Compound, Symmetry, Case, experiment, Functional, Calculated energy gap [eV]
Hf1 Mo1 N2, "P-6m2, No. 187", at a pressure of 12 GPa, -, DFT (PBEsol), 0.00
AgCu, R-3m, -1.5% uniaxial strain along [0001], -, vdW-DF-cx, 0.00
C₆H₈Cl₂N₂Pd, "P2/c, No. 13", -, -, DFT-LDA, 1.10
Ir2 Ni1 Pt1, "Pmm2, No. 25", -, -, HSE06 hybrid DFT, 0.00
Au2 In1 Sn1, "Pmmn, No. 59", orthorhombic Pmmn starting cell, -, r2SCAN meta-GGA, 0.00
Pt1 Se3 Sn1, "C2/m, No. 12", constrained to the PdSnSe₃ lattice, -, r²SCAN+rVV10, 1.02
Ti2PtCuAl2, P-6m2, -0.8% uniaxial strain along [1-100], -, DFT (PBEsol), 0.00
Sr2NaO2I, R-3m, -, -, HSEsol, 2.28
Ga2TeSe, -, sheet, -, HSEsol, 2.06
tungsten bronze K₂LaNb₅O₁₅, -, under biaxial strain of -1.2% in the (001) plane, -, HSE06 hybrid DFT, 3.30
Al1 Ba2 Br1 O3, "P4/nmm, No. 129", -, -, HSE06 hybrid DFT, 4.56
Ag2 Al1, "Cmmm, No. 65", -1% axial strain in the [010] direction, -, DFT (PBEsol), 0.00
Cr2 La1 Si2, "I4/mmm, No. 139", -0.8% axial strain in the [110] direction, -, r2SCAN meta-GGA, 0.00
In5NAs3Sb, R3m, -, -, v2-sregTM, 0.00
SrCr4Se8, R-3m, spins alternating (10-10) planes, -, HSE06 hybrid DFT, 0.00
As4 Co1 Rh3 S4, "R3, No. 146", -, -, GW (G0W0 from r²SCAN), 1.74
Te1 Zr2, "Cmcm, No. 63", under biaxial strain of -1.5% in the (010) plane, -, DFT (PBEsol), 0.00
Co2 Ni1 Ru3, "Amm2, No. 38", "+4.5% (100) biaxial strain, out-of-plane dimension fixed", -, DFT (PBEsol), 0.00
Ta2AuAl, I4/mmm, -, -, HSE06 hybrid DFT, 0.00
Bi2 Cd1 Sn1, "P4/mmm, No. 123", -, -, r2SCAN meta-GGA, 0.00
Zn2CdSe3, Cmc21, on the lattice of Zn2CdS3, -, HSE06@PBE, 2.56
Mn1 Ni6, "C2/m, No. 12", constrained to the MnFe₆ lattice, -, HSE06 hybrid DFT, 0.00
Ag1 As1 Hf1 Si1, "P4/nmm, No. 129", constrained to the HfCuSiAs lattice, -, r2SCAN meta-GGA, 0.00
Fe2 Se3, "R-3, No. 148", magnetic ordering: ferromagnetic, -, HSE06 hybrid DFT, 0.00
Ge1 O4 Si1, "I-4, No. 82", shear strain of +3.6% between the [100] and [001] directions, -, HSEsol, 6.73
Br2 Cl4 Rb2 S1, "I4/mmm, No. 139", -, -, DD-RSH-CAM, 3.51
Au1 Hg3 Sr4, "Pmm2, No. 25", -, -, HSE06 hybrid DFT, 0.00
Hf1 O3 Sr1, "P4mm, No. 99", -, "Hf1 O3 Sr1 (cubic perovskite, Pm-3m): band gap 6.1 eV", DFT (PBEsol), 3.69
Re1 S6 Se2 Ta3, "Imm2, No. 44", "+3% (010) biaxial strain, out-of-plane dimension fixed", -, r2SCAN meta-GGA, 0.00
Mo2 Se1 Te7 W2, "P3m1, No. 156", -1% axial strain in the [1-100] direction, -, GLLB-SC, 0.71
As1 Na2 O4 Tl1, "I-42m, No. 121", constrained to the Na₂TlPO₄ lattice, -, HSE06 hybrid DFT, 4.38
Al2 Cu1 Ir1, "Cmme, No. 67", -, -, DFT (PBEsol), 0.00